Relaxed structures from a DFT study of interstitial Zr inside the layer in free-standing monolayer 1T-ZrSe2

They can include metastable forms and reference structures, such as a clean host or a free molecule. Learned potentials proposed many of the starting structures, and made any amorphous part.

A slab (Se72Zr37, charge -1, net moment 3 μB), relaxed in HSE06:
109
Lattice="22.7534 0 0 -11.3767 19.705 0 0 0 19" pbc="T T F"
Se 20.49 1.443 7.495
Se 11.488 17.002 7.482
Se 7.621 17.536 7.702
Se 16.925 1.201 7.796
Se 9.497 14.052 7.798
Se 1.896 14.231 7.81
Se 5.711 14.179 7.79
Se 3.76 17.561 7.788
Se 13.228 1.144 7.916
Se 1.915 7.633 7.942
Se -1.889 7.661 7.912
Se 17.025 7.668 7.95
Se -3.806 10.941 7.897
Se 0 10.934 7.859
Se 3.815 10.911 7.873
Se 7.602 10.882 7.92
Se -5.688 14.241 7.912
Se -1.908 14.238 7.858
Se -3.807 17.547 7.94
Se -0.018 17.553 7.87
Se 9.456 1.135 7.989
Se 11.335 4.383 8.021
Se 15.124 4.408 7.961
Se 18.935 4.443 7.952
Se 5.708 7.62 7.993
Se 9.461 7.626 8.023
Se 13.238 7.645 7.997
Se 11.376 10.894 7.963
Se 15.151 10.913 7.95
Se 13.311 14.178 7.952
Se 5.629 1.109 8.133
Se 0.096 4.334 8.056
Se 3.772 4.319 8.135
Se 7.531 4.349 8.1
Se -7.573 17.622 8.053
Zr 10.845 19.381 8.198
Se 1.722 0.991 8.505
Zr 18.802 0.083 9.199
Zr 9.469 16.236 9.202
Zr 5.68 16.415 9.258
Zr 15.112 0.012 9.437
Zr 1.904 9.884 9.439
Zr 0.015 13.146 9.394
Zr 3.791 13.143 9.376
Zr 7.565 13.079 9.442
Zr -1.864 16.413 9.436
Zr 1.902 16.418 9.374
Zr 11.379 0.001 9.499
Zr -1.895 3.285 9.501
Zr 17.017 3.348 9.492
Zr -3.8 6.586 9.5
Zr -0.028 6.644 9.508
Zr 15.151 6.588 9.546
Zr 13.28 9.83 9.546
Zr -5.689 9.859 9.5
Zr -1.901 9.88 9.455
Zr 5.688 9.853 9.503
Zr -7.58 13.134 9.5
Zr -3.773 13.121 9.455
Zr 11.408 13.065 9.492
Zr -9.489 16.439 9.5
Zr -5.638 16.36 9.509
Zr 9.478 3.289 9.627
Zr 13.245 3.294 9.562
Zr 3.813 6.625 9.564
Zr 7.587 6.564 9.628
Zr 11.364 6.562 9.608
Zr 9.474 9.823 9.566
Zr -3.73 19.694 9.56
Zr 5.7 3.29 9.743
Zr 1.908 3.466 9.8
Zr -7.417 19.624 9.798
Se 9.66 18.711 10.494
Zr 0.549 0.301 10.802
Se 18.955 2.086 10.945
Se 3.848 15.359 10.901
Se 7.605 15.387 10.868
Se 11.282 15.373 10.947
Se 5.754 18.6 10.865
Se -1.935 5.53 11.049
Se 0 8.813 11.04
Se -1.859 12.064 11.005
Se 1.917 12.082 10.981
Se 5.669 12.085 11.013
Se -7.554 15.268 11.049
Se -3.742 15.301 11.039
Se 0.046 15.326 10.98
Se 1.926 18.574 11.009
Se 11.4 2.153 11.128
Se 15.188 2.16 11.059
Se 13.288 5.469 11.142
Se 17.067 5.468 11.088
Se -3.774 8.797 11.051
Se 3.775 8.823 11.086
Se 7.564 8.794 11.131
Se 11.38 8.773 11.143
Se 15.184 8.768 11.104
Se -5.647 12.042 11.051
Se 13.267 12.049 11.089
Se 9.464 12.073 11.061
Se -1.846 18.564 11.083
Se 7.621 2.145 11.211
Se 5.668 5.526 11.213
Se 9.484 5.475 11.192
Se 1.877 5.651 11.204
Se -5.539 18.508 11.203
Se 3.759 2.169 11.299
Se -0.114 2.684 11.505
Se -9.089 18.259 11.518
